| Compound | Symmetry | Case | Method | Result | lab value |
|---|---|---|---|---|---|
| BaSiS$_3$ | P2$_1$2$_1$2$_1$ | - | r2SCAN+rVV10 | E$_{form}$ -1.56 eV per atom | - |
| Be$_2$CoO$_3$ | Cc | - | DFT (r2SCAN) | E$_{form}$ -2.27 eV per atom | - |
| Li2ZnSiS4 | I-4 | - | GLLB-SC | band gap calculated with the GLLB-SC functional 5.85 eV | Li2ZnSiS4 (orthorhombic): band gap 3.9 eV |
| NaEuBO$_3$ | P6$_3$/m | - | DFT (r2SCAN) | calculated minimum vertical gap between the valence and conduction bands 0.13 eV | - |
| Rb3BiF6 | R3 | - | hybrid DFT (HSE06) | calculated E$_{gap}$ 6.26 eV | - |
| Zr$_5$Si$_3$C | P6$_3$/mcm | - | DFT (r2SCAN) | magnetic moment per atom 0.00 μB per atom | - |
| YSb$_3$F$_{12}$ | Cm | - | r2SCAN+D3 | crystal density 4.80 g/cm3; E$_{compound}$ − E$_{competing}$ phases 52 meV per atom | - |
| ullmannite-type BiIrSe | - | - | DD-r2SCANH with spin-orbit coupling | calculated E$_{gap}$ 0.84 eV | - |
| AgHgSI | Pna21 | - | r2SCAN+rVV10 | crystal density 6.70 g/cm3; cohesive energy per atom 2.37 eV per atom | AgHgSI (high-temperature orthorhombic): density 6.67 g/cm³ (directly measured density) |
| RbV$_2$As$_2$ | I4/mmm | - | r2SCAN+rVV10 | E$_{form}$ -0.56 eV per atom | - |
| IrSeBr | Pnma | - | r2SCAN+rVV10 | crystal density 9.22 g/cm3; E$_{compound}$ − E$_{competing}$ phases 123 meV per atom; cohesive energy per atom 4.18 eV per atom | - |
| Ba$_4$Mo$_{13}$O$_{14}$N$_7$ | P4/mmm | non-spin-polarized | DFT (r2SCAN) | crystal density 7.49 g/cm3; cohesive energy per atom 5.80 eV per atom; total DOS at the Fermi energy 0.394 per eV per atom | - |